Computed values

* MgNiIn (space group I4mm): SevenNet-l3i5 (machine-learned potential) lowest q = 0 optical phonon frequency ν_opt (minus sign if imaginary) 146.1 1/cm
* orthorhombic Ti6HfV2In3 intermetallic (space group Cmmm): DFT (r2SCAN) (remark: without LO-TO splitting) top zone-centre optical mode 262 1/cm
* cubic Li3Tl intermetallic (space group Fm-3m), P = 3 GPa: SOGGA DOS near EF (about ±0.2 eV) 0.354 states/eV per atom, mean carrier speed at the Fermi energy 9.069 10⁵ m/s
* tetragonal hafnium titanium tantalum nitride HfTiTaN3 (space group I4mm): DFT (r2SCAN) DOS near EF (about ±0.2 eV) 0.330 states/eV per atom, free-carrier plasma energy averaged over all directions 7.312 eV, ωp (basal plane) 8.841 eV, Drude ħω_p (c-axis component) 2.016 eV, direction-averaged resistivity scaling figure of merit (ρ0λ) 8.002 10⁻¹⁶ Ω m², resistivity–mean free path product in the basal plane 5.535 10⁻¹⁶ Ω m²